ordered Ga0.25Al0.75N (P-43m, cubic), electrons
functional: HSE06 + SOC
(PF/τ)_max (300 K): 8.5 ×10¹⁰ W/(m K² s)
(PF/τ)_max (600 K): 24 ×10¹⁰ W/(m K² s)
(PF/τ)_max (900 K): 47 ×10¹⁰ W/(m K² s)